Calculated properties

α-cristobalite SiO2(101) surface with 4.9 single silanol groups per nm², band of the bend of OH bonded to Si (mixed with the Si-O stretch of OH bonded to Si; motion of the slab's own bonds; one mode per cell) at the reacting site before the step O-H* + Hf(MeCp)2Me(OMe) → O-Hf(MeCp)2Me* + MeOH, cell area 1.6 nm² | r2SCAN+rVV10 | relative weight of the specified vibration in the band: 63 %